Computed values

We ran r2SCAN+rVV10 on the band of the symmetric N-H stretch of NH2 bonded to Hf (one mode per cell) at the reacting site before the step N-HfCl2(NH2)* + NH3 → N-HfCl(NH2)2* + HCl (earlier: HfCl4 binds at N-H and loses Cl as HCl, then NH3 replaces the grafted group's Cl with NH2, releasing HCl) on β-Si3N4(0001) with 6.0 NH2/nm² and 6.0 NH/nm² (cell covering 1.5 square nanometres) (remark: such values missed their lab check in r2SCAN+rVV10) and found that its harmonic normal-mode frequency is 3441 cm^-1, its anharmonic frequency (Morse estimate) is 3282 cm^-1 and its harmonic frequency with H replaced by D is 2488 cm^-1.

When the reactant complex of the gas-phase oxidative addition CuCp + SiH2Cl2 → CuH(SiHCl2)Cp (singlet) is calculated with ωB97X-D3(BJ), the length of the Si–H bond that is cleaved in the reaction is 1.47 angstrom, the MBO of the Si–H bond that breaks in the reaction is 0.94, the Cu-Si internuclear distance for the bond formed in going from reactants to products is 2.82 angstrom, the MBO of the Cu–Si bond that forms in the reaction is 0.12, the Cu-H internuclear distance for the bond formed in going from reactants to products is 3.00 angstrom and the MBO of the Cu–H bond that forms in the reaction is 0.00.

We ran ωB97M-V//ωB97X-D3(BJ) on gaseous SnF(hmds) (name: (bis(trimethylsilyl)amido)fluorotin) (remark: not checked against measurements) and found that its vertical ionisation energy (VIE) is 8.85 eV, its IP_ad is 8.07 eV, its VEA is 0.68 eV, its adiabatic electron affinity (EA_a) is 1.06 eV and its anion VDE is 1.43 eV.

When a Ga atom (bonded to 4 O at 1.82 to 2.00 Å) in amorphous In-Ga-O with In:Ga = 1:5 (undefected host, quenched structure no. 5) is calculated with r2SCAN (remark: such values missed their lab check; a learned potential made the glass), the gallium-71 quadrupolar coupling C_Q is 29.3 MHz and the EFG asymmetry parameter η is 0.76.

We ran r2SCAN+rVV10 on the band of the rock of CH2 bonded to C and N (mixed with the rock of CH3 bonded to C; 2 modes per cell) at the reacting site after the step O-H* + SiMe3(NEt2) → O-SiMe2(NEt2)* + CH4 on hydroxylated (101) face of α-cristobalite SiO2 with 4.9 OH nm⁻² present as single silanols (cell covering 1.6 square nanometres) (remark: not checked against measurements; the product may have lower forms) and found that its absolute IR intensity A per cell (E-field perpendicular to the surface) is 0.2 km/mol.

We ran PBEsol on HSE06 geometries on the Al-La pair (Al_Hf–La_Hf) in monoclinic hafnium oxide (charge -1, spin 1/2, about C1 symmetry, nucleus: Hf with 7 O at 2.02 to 2.30 Å, 3.59 Å from the atom with the most spin) (remark: this charge is never the stable one; the isotropic part lacks core polarization) and found that its isotropic hyperfine coupling constant of ¹⁷⁷Hf is -7.84 MHz and its axial part (A∥ − A_iso)/2 of the ¹⁷⁷Hf hyperfine tensor is 0.65 MHz.

When tetragonal (P42/nmc) Hf0.5Zr0.5O2 with Ga on 12.5% of the cation sites and compensating vacancies on 3.12% of the O sites (clamped to the polar phase's (001) plane at 0% biaxial strain, in its own lowest orientation, one quasi-random Hf14Zr14Ga4O62 cell) is calculated with HSE06 on r2SCAN+rVV10 geometries (remark: not checked against measurements; the tetragonal cell is distorted, and is tetragonal only on average), the top of the occupied states relative to that of the polar orthorhombic Pca2_1 film, anion-aligned is -0.06 eV and the conduction band edge relative to that of the polar Pca21 film, with levels aligned at the anions is -0.10 eV.

When an ordered monolayer of the phosphonic acid C12H24F3O3P (R-PO(OH)2 → RPO3H* + ½ H2, R = 12,12,12-trifluorododecyl) on bare (110) surface of RuAl (packing density 3.99 molecules/nm², 1 per supercell) is calculated with BEEF-vdW on rev-vdW-DF2 geometries (remark: not checked against measurements; r2SCAN+rVV10's magnetism here may be an artefact), the per-molecule reaction energy ΔE_r (from the uncoated surface and gaseous reactant, ΔE_r < 0 favorable) is -2.15 eV and the substrate workfunction (WF) before SAM deposition is 4.91 eV.

We ran r2SCAN on a Ga atom (bonded to 4 O at 1.83 to 1.92 Å) in amorphous Ga-Zn-O with Ga:Zn = 2:1 (undefected host, quenched structure no. 5) (remark: such values missed their lab check; a learned potential made the glass) and found that its gallium-71 quadrupolar coupling C_Q is -24.3 MHz and its EFG asymmetry parameter η is 0.86.

When the reaction 1/4 [CuCl]4(g) + 1/2 HCOOH(g) → Cu(s) + 1/2 CO2(g) + HCl(g) is calculated with r2SCAN+rVV10//rev-vdW-DF2 (remark: this method missed its lab check, putting depositions too far uphill), the ZPE-uncorrected reaction energy (electronic energies only) is -0.19 eV, the thermodynamic driving force as ΔG of reaction at 200 °C, each gas at 1 bar is -0.66 eV, the thermodynamic driving force as ΔG of reaction at 300 °C, each gas at 1 bar is -0.74 eV and the thermodynamic driving force as ΔG of reaction at 400 °C, each gas at 1 bar is -0.82 eV.

When indium arsenide (InAs) in F-43m, #216 (under equibiaxial tensile strain in the (111) plane, relaxed along the normal) is calculated with r2SCAN, the in-plane normal stress along [1-10] at maximum stress (tension positive) is 10.1 GPa, the in-plane normal stress component orthogonal to [1-10] at the stress maximum (positive if tensile) is 10.1 GPa, the min. In-As distance at max. stress (neighbors defined at zero strain) is 2.63 angstrom and the longest In-As distance at maximum stress among pairs that are neighbours in the undeformed lattice is 3.05 angstrom.

When As on Ga's site in CuAu-I ordered InGaAs2 in P-4m2 (net spin 1 μB at charge +1 and 0 μB at charge 0) is calculated with DD-r2SCAN (remark: such values missed their lab check), the vertical photoionisation energy for electron release from charge state 0 is 0.24 eV and the vertical transition energy for radiative hole capture, initial charge state 0 is 0.42 eV.